rev-vdW-DF2 on r2SCAN+rVV10 geometries gives one N2 molecule in glassy SnO2 (at one cell's bottleneck, in a ring of 6 Sn and 6 O atoms, centred 1.32 Å from the nearest atom of the undisturbed glass, closest contact N to O 2.26 Å) (remark: not checked against measurements; a learned potential made the glass; bonds of the glass change; for the intact gas, which may also react with the glass; a lower path may be missing) a barrier to permeation (highest point of the easiest path through the glass, relative to the free gas) of 5.42 eV and a barrier to diffusion (highest point of the easiest path through the glass, relative to the lowest site) of 3.08 eV.
r2SCAN on r2SCAN+rVV10 geometries gives one Ar atom in glassy La2Si2O7 (at one cell's bottleneck, in a ring of 2 La, 4 Si and 6 O atoms, centred 1.58 Å from the nearest atom of the undisturbed glass, closest contact Ar to Si 2.64 Å) (remark: not checked against measurements; a learned potential made the glass; bonds of the glass change; one of the path's saddles is unconfirmed, so the barrier may be too low) a barrier to permeation (highest point of the easiest path through the glass, relative to the free gas) of 3.43 eV and a barrier to diffusion (highest point of the easiest path through the glass, relative to the lowest site) of 3.00 eV.
PBE0-D3(BJ) on r2SCAN+rVV10 geometries gives one N2 molecule in glassy As2Se3 (at the limiting aperture of a single model cell, centered 2.19 Å from the closest atom of the undeformed glass, with a nearest contact of 2.99 Å from diffusant N to network As) (remark: not checked against measurements; a learned potential made the glass; what the saddle joins is unconfirmed; the barrier is only a lower bound for its path) a barrier to permeation (highest point of the easiest path through the glass, relative to the free gas) of 0.86 eV and a barrier to diffusion (highest point of the easiest path through the glass, relative to the lowest site) of 0.85 eV.
r2SCAN+rVV10 gives one HF molecule in x = 1.5 composition of a-SiOₓ modeled by Si44O66 (at one cell's bottleneck, in a ring of 7 Si and 5 O atoms, centred 2.05 Å from the nearest atom of the undisturbed glass, closest contact H to O 1.43 Å) (remark: not checked against measurements; the glass is a bond-switching model) a barrier to permeation (highest point of the easiest path through the glass, relative to the free gas) of 0.18 eV, a barrier to diffusion (highest point of the easiest path through the glass, relative to the lowest site) of 0.77 eV and a zero-point correction to the barrier to permeation of 0.08 eV.
PBE0-D3(BJ) on r2SCAN+rVV10 geometries predicts that one N2 molecule in boron-doped amorphous silica (4 B per 15 Si, Si30B8O72 supercell) (at one cell's bottleneck, in a ring of 6 Si, 2 B and 8 O atoms, centred 1.99 Å from the nearest atom of the undisturbed glass, closest contact N to O 2.64 Å) (remark: not checked against measurements; the glass is a bond-switching model) has a barrier to permeation (highest point of the easiest path through the glass, relative to the free gas) of 0.83 eV and a barrier to diffusion (highest point of the easiest path through the glass, relative to the lowest site) of 1.13 eV.
PBE0-D3(BJ) on r2SCAN+rVV10 geometries gives one CH4 molecule in glassy TiSi2O6 (remark: not checked against measurements; a learned potential made the glass; in some cells a lower path may be missing) a barrier to permeation (highest point of the easiest path through the glass, relative to the free gas, median over 5 cells) of 1.79 eV.
r2SCAN+rVV10 gives one Ar atom in glassy MgAl2O4 (at one cell's bottleneck, in a ring of 3 Al, 3 Mg and 6 O atoms, centred 1.5 Å from the nearest atom of the undisturbed glass, closest contact Ar to Mg 2.57 Å) (remark: not checked against measurements; a learned potential made the glass; bonds of the glass change) a barrier to permeation (highest point of the easiest path through the glass, relative to the free gas) of 4.15 eV, a barrier to diffusion (highest point of the easiest path through the glass, relative to the lowest site) of 2.76 eV and a zero-point correction to the barrier to permeation of 0.02 eV.
r2SCAN+rVV10 gives one N2 molecule in glassy LaAlO3 (remark: not checked against measurements; a learned potential made the glass; in some cells a lower path may be missing, or the gas only turns or shifts at the saddle, or one of the path's saddles is unconfirmed, so the barrier may be too low, or what the saddle joins is unconfirmed, or the barrier is only a lower bound for its path, or the top is approximate, as no saddle converged) a barrier to permeation (highest point of the easiest path through the glass, relative to the free gas, median over 5 cells) of 2.87 eV and a barrier to permeation with zero-point energy (highest point of the easiest path through the glass, relative to the free gas, median over 5 cells) of 2.92 eV.
rev-vdW-DF2 on r2SCAN+rVV10 geometries predicts that one triplet O2 molecule in amorphous Nb2O5 (remark: not checked against measurements; a learned potential made the glass; the search can miss sites where the gas takes an electron or reacts; in some cells what the saddle joins is unconfirmed, or the top is approximate, as no saddle converged, or a lower path may be missing) has a barrier to permeation (highest point of the easiest path through the glass, relative to the free gas, median over 5 cells) of 1.55 eV.
PBE0-D3(BJ) on r2SCAN+rVV10 geometries gives one triplet O2 molecule in amorphous GeSe2 (at one cell's bottleneck, centred 2.06 Å from the nearest atom of the undisturbed glass, closest contact O to Se 2.94 Å) (remark: not checked against measurements; a learned potential made the glass; the search can miss sites where the gas takes an electron or reacts) a barrier to permeation (highest point of the easiest path through the glass, relative to the free gas) of 0.56 eV and a barrier to diffusion (highest point of the easiest path through the glass, relative to the lowest site) of 0.70 eV.
PBE0-D3(BJ) on r2SCAN+rVV10 geometries gives one H2 molecule in glassy Ta3N5 (remark: not checked against measurements; a learned potential made the glass; for the intact gas, which may also react with the glass; may be too low, as a cell with no path isn't counted) a barrier to permeation (highest point of the easiest path through the glass, relative to the free gas, median over 2 cells) of 1.53 eV and a barrier to diffusion (highest point of the easiest path through the glass, relative to the lowest site, median over 2 cells) of 1.63 eV.
r2SCAN on r2SCAN+rVV10 geometries predicts that one N2 molecule in glassy MgSiO3 (at the limiting aperture of a single model cell, centered 1.95 Å from the closest atom of the undeformed glass, with a nearest contact of 2.28 Å from diffusant N to network O) (remark: not checked against measurements; a learned potential made the glass; bonds of the glass change; a lower path may be missing) has a barrier to permeation (highest point of the easiest path through the glass, relative to the free gas) of 2.98 eV and a barrier to diffusion (highest point of the easiest path through the glass, relative to the lowest site) of 2.41 eV.
r2SCAN+rVV10 predicts that one H2 molecule in amorphous ZrSiO4 (at one cell's bottleneck, in a ring of 5 Zr, 2 Si and 7 O atoms, centred 1.37 Å from the nearest atom of the undisturbed glass, closest contact H to O 1.92 Å) (remark: not checked against measurements; a learned potential made the glass; bonds of the glass change) has a barrier to permeation (highest point of the easiest path through the glass, relative to the free gas) of 0.93 eV, a barrier to diffusion (highest point of the easiest path through the glass, relative to the lowest site) of 1.07 eV and a zero-point correction to the barrier to permeation of 0.19 eV.
PBE0-D3(BJ) on r2SCAN+rVV10 geometries predicts that one Ar atom in glassy InGaZnO4 (at one cell's bottleneck, in a ring of 3 Ga, 2 In and 5 O atoms, centred 1.79 Å from the nearest atom of the undisturbed glass, closest contact Ar to O 2.47 Å) (remark: not checked against measurements; a learned potential made the glass; bonds of the glass change; a lower path may be missing) has a barrier to permeation (highest point of the easiest path through the glass, relative to the free gas) of 4.95 eV and a barrier to diffusion (highest point of the easiest path through the glass, relative to the lowest site) of 4.25 eV.
rev-vdW-DF2 on r2SCAN+rVV10 geometries predicts that one N2 molecule in glassy Hf2Si2O5N2 (remark: not checked against measurements; a learned potential made the glass; for the intact gas, which may also react with the glass; in some cells the barrier is only a lower bound for its path, or the gas is partly an ion, which semilocal DFT favours) has a barrier to permeation (highest point of the easiest path through the glass, relative to the free gas, median over 5 cells) of 2.81 eV and a barrier to diffusion (highest point of the easiest path through the glass, relative to the lowest site, median over 5 cells) of 2.63 eV.